DFT results

Formula	Space group	Case	Theory	Result
Ta3W	Immm	-	HSE06	volume per atom 17.5 Å3/atom
laitakarite (Bi4Se3)	-	+2.4% strain applied along the [0001] axis	rVV10	E_strain 1.612 meV atom⁻¹; σ_uniaxial (tensile > 0) 0.670 GPa